Calculated properties

Within r²SCAN+rVV10//rev-vdW-DF2, the reaction Ru(acac)2(CO)2* → Ru(acac)2(CO)* + CO* on Ru(0001) precovered with 1.3 acac per nm² (1.59 nm² cell, acac: acetylacetonate) (remark: the same calculation in rev-vdW-DF2 missed its lab check on clean surfaces' barriers) is found to have an activation energy from the adsorbed reactant of 0.44 eV and a ΔE_TS relative to the clean surface (gas-phase reference for both) of 0.34 eV.
Within r²SCAN+rVV10 + harmonic transition-state theory on rescaled rev-vdW-DF2 geometries and vibrations, O out-diffusion at the Cu(110) surface (O areal density 1.8 nm⁻², from the energetically preferred site 2.15–4.3 Å below the surface to that in the top 2.15 Å) is found to have a log₁₀(k/s⁻¹) at 200 °C of 8.1, a log₁₀(k/s⁻¹) at 300 °C of 8.9 and a log₁₀(k/s⁻¹) at 400 °C of 9.5.
Within r²SCAN-D4//ωB97X-D3(BJ), gaseous Ru(OH) (name: hydroxoruthenium) (remark: not checked against measurements) is found to have a first vertical ionization energy of 7.71 eV and an adiabatic IE of 7.63 eV.
Within DD-RSH-CAM, Zn on C's site in C (space group Fd-3m) is found to have a minimum Zn–C interatomic distance in charge state -2 of 1.79 Å and a Zn dopant offset from the lattice site at q = -2 of 0.00 Å.
Within r²SCAN ΔSCF, interstitial N paired with interstitial N (Nᵢ–Nᵢ) in diamond cubic silicon (space group Fd3̄m, #227) (charge 0, atom: N with 3 Si at 1.73 to 1.76 Å, part of the defect) (remark: such values missed their lab check; one k-point can split like atoms by about 0.3 eV) is found to have a N 1s binding energy minus that of nitrogen substituting for silicon in charge state -1 of -0.11 eV, an initial-state term of ΔE_B(N 1s) (reference: N on the Si site, defect charge -1) of -0.62 eV and a final-state screening term in ΔE_B(N 1s) relative to N_Si(q = -1) of 0.51 eV.
Within LC-ωPBE-D3(BJ)/SMD//B3LYP-D4, the Br₂-induced oxidation in water of the Ga–As linkage in a GaCl₂(H₂O)–AsH₂ cluster representing GaAs (microsolvated by 3 additional H2O, c(etchant) = 1 mol/L, oxidation in multiple steps) (remark: this method missed its lab check; the metal has fewer neighbors than in many solids, so may react far more easily than its film; the metal may hold too few waters; ωB97M-V's barriers on metals are below measured ones) is found to have an activation free energy at 25 °C (largest rise from the reactants or any earlier minimum) of 118.3 kJ mol⁻¹ and a log10 of the per-bond transition state theory rate in s⁻¹ at 25 °C in 1 M etchant of -7.9.
the dissociation step *CCN → *CN + *C on the (110) facet of RhAl terminated by both Al and Rh was studied in rev-vdW-DF2 (remark: this method missed its lab check; the surface itself rearranges; a lower path, on which other bonds change too, may exist), where its activation energy from the adsorbed reactant equals 1.64 eV.
the gas-phase abstraction Rh(Me-amd)(CO)2 + OH → Rh(CH3NC(CH3)NCH2)(CO)2 + H2O (Me-amd: N,N'-dimethylacetamidinate) was studied in r²SCAN-D4//ωB97X-D3(BJ) (remark: the same calculation in ωB97M-V missed its lab check on transition metals' reaction enthalpies), where its enthalpy change from reactants to products at 298 K equals -139.4 kJ mol⁻¹.
Within PBEsol + Landauer transport, the Σ67 (337)[1-10] symmetric tilt grain boundary in fluorite CoSi2 (remark: the same calculation in r2SCAN missed its lab check on pure metals' clean boundaries; a lower structure may exist; may depend on the cell's size; the boundary changed form in its last relaxation) is found to have an area-specific resistance of 1.38 fΩ m², a mean electron reflection probability of 53.0 % and an area-normalised Landauer conductance, G/A of 0.3831 ×10¹⁵ S/m².
Within r2SCAN, an O atom (bonded to 1 In and 2 Ga; 3.26 Å from the defect) at an O vacancy (charge +2; the missing O was bonded to 1 Ga and 2 Zn; nearest metals Zn at 2.1 Å, Zn at 3.1 Å, Zn at 3.3 Å, Zn at 3.4 Å and In at 3.4 Å) in amorphous InGaZnO4 of low density (5.24 g/cm³) (remark: such values missed their lab check; a learned potential made the glass; includes a lasting rearrangement of the glass) is found to have a ¹⁷O NMR quadrupolar coupling parameter C_Q of 6.60 MHz and an asymmetry parameter η of the electric field gradient tensor of 0.08.
Within HSE06 on r²SCAN geometries, a Zn atom (bonded to 4 O and 1 H; to 4 O without the defect; 2.00 Å from the defect) at an O vacancy holding two H (charge 0; as two H on metals; the missing O was bonded to 3 In and 1 Zn; nearest metals In at 2.1 Å, Zn at 2.3 Å, In at 2.5 Å, In at 2.6 Å and Zn at 3.4 Å) in amorphous In-Ga-Zn oxide (In:Ga:Zn = 1:1:2) (remark: such values missed their lab check; a learned potential made the glass; includes a lasting rearrangement of the glass) is found to have a ⁶⁷Zn quadrupolar coupling constant C_Q of 25.3 MHz.
The etch step (*O)2SiF2 + CHF3(g) → (*O)SiF3 + *OCHF2 (CHF3 breaking the Si-O back bond; once the site has reacted with 1 HF) on a-SiO₂ (4.1 OH/nm²) (Si site with initial bond lengths Si-F 1.57, 1.58 Å and Si-O 1.60, 1.61 Å, breaking the 1.61 Å bond, 1.45 nm² cell) was studied in HSE06-D3(BJ)//r²SCAN+rVV10 (remark: not checked against measurements; one patch of a glass that a learned potential made; one site of one small amorphous model; the surface is metastable, as it has a lower form), where its binding energy of the reactant to the surface (negative if bound) equals -0.33 eV, its E(product) − E(separated reactants) equals -0.27 eV and its reaction energy at the most favourable site found (product relative to separated reactants) equals -0.48 eV.